HISS run on O vacancy near the interface of orthorhombic Hf₀.₅Zr₀.₅O₂(100) on amorphous SiO₂, mixed Hf/Si coordination (1 Hf, 1 Si), 0.6 Å inside a-SiO₂ from interface 1 (remark: one site in one model; shallow levels aren't counted; includes a wider rearrangement of the stack) finished: preferred charge state with EF at the top of the valence band of orthorhombic Hf₀.₅Zr₀.₅O₂ = 2 e, stable charge q for EF at the CBM of orthorhombic Hf₀.₅Zr₀.₅O₂ = 0.00 e